crystal & space group & system & functional & remark & result \\
\hline
gas-phase reaction PMe2(nPr) → PMe2 + nPr & - & - & PBE0-D3(BJ) & - & P-C bond length to the leaving ligand in the reactant 1.847 angstrom; total Wiberg-Mayer bond index to the leaving ligand 0.96; inverse compliance constant of the breaking bond 281 N/m; q$_{Bader}$(LG), reactant (LG = leaving group) -0.50 e; electronic dissociation energy to unrelaxed fragments 339 kJ/mol \\
diamond cubic elemental silicon & #227 & Mg on a lattice site (Mg$_\text{Si}$), charge -2, Td symmetry, atom: the defect's Mg, with 4 Si as neighbours & RPBE at r2SCAN's lattice & - & highest local vibrational mode (LVM) frequency with only this atom allowed to move (64-site supercell, single-k-point sampling) 323 cm-1 \\
Cl/Ge(001)-(2×1), Cl-covered everywhere but the reaction site & - & reaction GeH4(g) → GeH3* + H* (dissociative adsorption) at the two atoms of one dimer (bare Ge and bare Ge), 2.56 nm² cell & r2SCAN+rVV10 & - & R(Ge-Ge) in the transition-state geometry, new bond 3.07 angstrom; transition-state interatomic distance of the H–Ge bond made in the reaction 1.68 angstrom; TS bond length of the Ge–H bond that is cleaved 2.05 angstrom; lower bound on the imaginary frequency of the transition state 546 cm-1 \\
gas-phase oxidative addition Ir(EtCp) + CH4 → IrH(EtCp)(CH3) & - & - & transition-state theory with Eckart tunneling on PW6B95-D3(BJ)//ωB97X-D3(BJ) & the same calculation in ωB97M-V missed its lab check on rates; needs a change of spin, so may be far slower; overstated, as the saddle lies below the reactants; may be far slower at low pressure; strong spin-orbit coupling is left out & log10(k$_∞$/cm³ molecule⁻¹ s⁻¹) at 100 °C on the singlet surface -9.3; log10(k$_∞$/cm³ molecule⁻¹ s⁻¹) at 200 °C on the singlet surface -9.3; log10(k$_∞$/cm³ molecule⁻¹ s⁻¹) at 300 °C on the singlet surface -9.6; log10(k$_∞$/cm³ molecule⁻¹ s⁻¹) at 400 °C on the singlet surface -10.1 \\